Simulation summary

Cs2NaFeH6 (No. 164) by r2SCAN shifted to the HSE06 gap → absorption threshold for vertical transitions at α = 1 μm⁻¹ 3.96 eV, calculated onset energy in excess of the band gap Eg 0.64 eV, absorption threshold for vertical transitions at α = 10 μm⁻¹ 5.72 eV, direct optical absorption coefficient α at λ = 589 nm 0.00 per μm, η_max of an ideal 0.5 μm thick solar cell (direct transitions only) 0.2 %
La4PdS7 (No. 12) by DFT-r2SCAN → volume-normalized absorption cross section of a small nanosphere in water (400–700 nm) 4.1 μm²/μm³, volume-normalized absorption cross section of a small nanosphere in water (700–1350 nm) 2.4 μm²/μm³
Li3ReO4 (No. 13) by DFT-r2SCAN → net spin moment 0.00 μB/atom
CsBO2 (No. 167) by DFT-HSE06 → calculated VBM–CBM gap 5.51 eV
Y3RuPt2In2Sn (No. 38), 99Ru Mössbauer resonance by DFT-r2SCAN → Ru isomer shift relative to Ru metal -0.47 mm/s, nuclear quadrupole coupling constant of ruthenium 1.03 mm/s, main component Vzz of the EFG tensor at Ru 13.3 ×10²¹ V/m², EFG asymmetry (Ru) 0.04
LaYPSe (No. 160) by r2SCAN+rVV10 → maximum ρλ over the transport axes 22.8 ×10⁻¹⁶ Ω m²
Al2CrS4 (No. 82) by DFT-r2SCAN → calculated VBM–CBM gap 0.93 eV
Y6SiSe3S2 (No. 12) by DFT-r2SCAN → shear elastic modulus 51.2 GPa, elastic modulus (E) 127 GPa, lateral contraction ratio ν 0.24, crystallographic density Dx 5.12 g/cm^3, incompressibility K 82.6 GPa, universal anisotropy factor AU 0.97
C8H18Cl3O5Pr (P-1) by r2SCAN+rVV10 → mean Bader charge on praseodymium atoms 2.27 e, mean Bader charge on hydrogen atoms 0.12 e, mean Bader charge on carbon atoms 0.46 e, mean Bader charge on oxygen atoms -1.17 e, mean Bader charge on chlorine atoms -0.75 e
GdURu2 (No. 123), 155Gd Mössbauer resonance by DFT-r2SCAN → gadolinium isomer shift δIS (rel. to source in SmPd3 matrix) 0.10 mm/s, nuclear quadrupole coupling constant of gadolinium -2.34 mm/s, main component Vzz of the EFG tensor at Gd -5.33 ×10²¹ V/m², EFG asymmetry (Gd) 0.00
RbCaPuCl6 (No. 163) by DFT-HSE06 → calculated minimum direct band gap 3.71 eV
Ca3BiI3 (No. 221) by r2SCAN+rVV10 shifted to the HSE06 gap → direct optical absorption coefficient α at λ = 589 nm 4.1 per μm, η_max of an ideal 0.5 μm thick solar cell (direct transitions only) 22.6 %